crystal, system, method, remark, molecular adsorption energy (negative if bound) [eV]
non-crystalline SiO2 with an areal fluorine density of 4.1 atoms nm⁻², "HfCl4 adsorbed, simulation cell cross-section 1.45 nm²", optB88-vdW//r²SCAN+rVV10, not checked against measurements; one patch of a glass that a learned potential made; the slab has a lower form, -0.72
clean Ru(0001) surface, "(cyclopentadienyl)tris(dimethylamido)hafnium adsorbed on a full inhibitor layer of methanethiol (bound by MeSH → CH3S* + ½ H2; 6.3 per nm²), less one molecule per cell,, simulation cell cross-section 1.57 nm²", r²SCAN+rVV10, not checked against measurements, -0.78